Simulation summary

| Compound | measured | Functional | Remark | Valence offset (film less substrate) [eV] | Conduction offset (film less substrate) [eV] |
|---|---|---|---|---|---|
| P-43m Cu3TaS4(100) on P42/nmc ZrO2(001) | - | r2SCAN+rVV10 with HSE06 band edges | - | 3.59 | 0.74 |
| SiGe(110)/Si(110) stack, lattice match 2 | the interface of Si with Si0.5Ge0.5: valence band offset 360 meV (Si0.5Ge0.5's edge is the higher, film, strained, on unstrained Si (y = 0), error 60 meV, in situ x-ray photoemission), conduction band offset 130 meV, or 0.13 eV (Si0.5Ge0.5's edge is the higher, film, strained, on Si0.75Ge0.25 buffer, error 60 meV, in situ x-ray photoemission) | r2SCAN+rVV10 | this method missed its lab check | 0.36 | 0.29 |
| ZnSnP2(110)/CuBr(110) stack | - | r2SCAN+rVV10 with HSE06 band edges | not checked against measurements | 0.22 | -0.25 |
| I-42d MgSiAs2(001) on P-4m2 InGaAs2(001) [zincblende (100)], fit 2 | - | HSE06 | not checked against measurements | -0.40 | 0.76 |